In4AuAlAs5P in Cm | HSEsol | calculated band gap 0.0 eV
HfZrSi2O8 in C222, orthorhombic | PET-OMAD-S (machine-learned potential) | volume 11 Å³/atom
TaNb3VN5 in R3m, rhombohedral, at a pressure of 4 GPa | DFT (PBEsol) | density of states within about 0.2 eV of the Fermi level 0.519 states/eV per atom
NiAsS3 in C2/m, monoclinic | rev-vdW-DF2 | volume 18 Å³/atom
CdMn3Ru4O12 in Im-3, cubic | PBE+U | magnetic moment 0.3 μB/atom
manganese(II) selenate (MnSeO4) in Cmcm, orthorhombic, magnetic ordering: ferromagnetic | DFT (PBEsol) | formation energy -1.0 eV/atom
In3AlGa2N6 in P31m, -3% uniaxial strain along [0001] | DFT (PBEsol) | mean transverse strain 0.863 %
RbSrInP2 in P-4m2, tetragonal | PET-MAD-S 1.6 (machine-learned potential) | elastic constant C44 3.47 GPa